Compound & Symmetry & System & Method & Work function [eV] \\
\hline
Hf1 Te4 & P4/mcc & (2 1 0) slab & DFT (r2SCAN) & 4.62 \\
Al1 Mg1 Si1 & Pnma & (0 1 3) slab & DFT (r2SCAN) & 3.84 \\
Ti5VRh6 & P4/mmm & (111) surface & DFT (r2SCAN) & 3.76 \\
U2NiC3 & Pnma & (101) surface & DFT (r2SCAN) & 3.02 \\
Ag5 Al4 & P$\bar{1}$ & (0 0 1) slab & DFT (r2SCAN) & 4.44 \\
B2 Fe2 Rh1 & P4/mbm & (1 0 0) slab & DFT (r2SCAN) & 4.71 \\
Au2 Ho2 In1 & P4/mbm & (1 0 0) slab & DFT (r2SCAN) & 4.17 \\
Ir2ZnAl & P4/mmm & (103) surface & DFT (r2SCAN) & 4.78 \\